Computed values

- IrGe4 (space group P3121), -1% uniaxial strain along [11-20]: vdW-DF-cx average DOS within approximately ±0.4 eV of the Fermi level 0.234 states/eV per atom
- BAl6P2As5 (space group Imm2), +1% biaxial strain in the (001) plane, other dimensions held: PBEsol me* 0.32 mₑ
- NpIr2Si2 (space group P4/nmm), +1.5% uniaxial strain along [001]: HSE06 (remark: not the ground state) net magnetic moment μ 0.79 μB per atom
- In4Pb3O9 (space group R32): PBEsol formation energy from the elements -1.35 eV/atom
- CaZnO2 (space group Pmmn): optB88-vdW formation energy from the elements -2.53 eV/atom
- Al4SrBaS8 (space group C222), -1% biaxial strain in the (100) plane: HSE06 a-axis lattice constant 5.946 Å, cell parameter along the b axis 10.67 Å, c-axis lattice parameter 10.75 Å, density ρ 2.872 g cm⁻³, avg. NN distance rNN 2.379 Å, shortest Sr–neighbor distance in the first coordination shell 3.112 Å
- ferberite (iron(II) tungstate), +0.75% biaxial strain in the (001) plane: MVS reflectance at 589 nm 11.09 %, 589 nm refractive index 1.974, extinction coefficient κ (λ = 589 nm) 0.189, 193 nm refractive index 1.794, extinction coefficient κ (λ = 193 nm) 1.255 [measured: unstrained FeWO4 (ferberite, P2/c): refractive index 2.305 (single listed value for biaxial crystal)]
- carbon dioxide (space group Fm-3m): vdW-DF-cx average DOS within approximately ±0.2 eV of the Fermi level 0.680 states/eV per atom, mean magnitude of the group velocity on the Fermi surface 3.970 10⁵ m/s, energy relative to the Pa-3 phase 3225 meV/atom
- Ni10AlGaAs2 (space group I4/mmm): HSEsol computed bandgap energy 0.00 eV
- ScFeGe (space group I4/mmm), spins alternating (100) planes: SOGGA11 atomic volume 17.1 Å^3/atom
- KTlC2O6 (space group R-3): PBEsol (remark: doubtful) me* 1.01 mₑ
- C2H4O2SSe (space group Pc): rVV10 computed lowest direct bandgap 2.975 eV
- Sn4HgS2Te3 (space group I4/mmm): PBEsol average DOS within approximately ±0.2 eV of the Fermi level 0.336 states/eV per atom
- TaK2SBr5 (space group I4mm): CAM-B3LYP computed bandgap energy 5.70 eV
- ZnMn8Nb3 (space group P3m1): PET-OMat-S (machine-learned potential) lowest Γ-point phonon frequency excluding acoustic modes (imaginary reported as negative) 95.04 cm-1
- Pd5MoTe (space group P4/mmm), on the lattice of CrPd5Te: TM average DOS within approximately ±0.4 eV of the Fermi level 1.049 states/eV per atom
- LiRb5SbAs (space group R3m): HSE06 computed bandgap energy 0.93 eV
- CuRh5Mn2 (space group I4/mmm): r2SCAN-L (remark: not the ground state) net magnetic moment μ 0.00 μB per atom
- Ga3Ca2Sr2GeN4 (space group Pm): LDA average DOS within approximately ±0.4 eV of the Fermi level 0.172 states/eV per atom
- Al3Te2Se2 (space group C2/m), -0.75% biaxial strain in the (100) plane: HSE06 atomic volume 23.1 Å^3/atom
- Ti8MnWCo2 (space group C2/m), +4.5% shear strain between [100] and [010]: HSE06 computed bandgap energy 0.00 eV
- CaTiPb2O6 (space group P4mm): PBEsol atomic volume 14.0 Å^3/atom
- Mo3S3Se2Te (space group P3m1): rev-vdW-DF2 a-axis lattice constant 3.275 Å, c-axis lattice parameter 19.19 Å, density ρ 6.235 g cm⁻³, avg. NN distance rNN 2.494 Å
- InNi2PdSb (space group P3m1): PBEsol single-crystal elastic constant C33 237.1 GPa, single-crystal elastic constant C44 51.55 GPa, polycrystalline Poisson's ratio ν (Hill average) 0.339, longitudinal acoustic velocity (polycrystalline average) 4.685 km s⁻¹, polycrystalline shear wave velocity 2.312 km s⁻¹, θD from elastic constants 306.0 K